DFT results

Within HSE12s+SOC, NiLi intermetallic (space group Pm$\bar{3}$m) (remark: without LO-TO splitting) is found to have a top optical phonon of 411 cm⁻¹. Within PBEsol, rock salt BaO (uniaxially strained by +0.8% along [001]) is found to have a lowest optical phonon at the zone centre (negative if imaginary) of 37.38 cm⁻¹.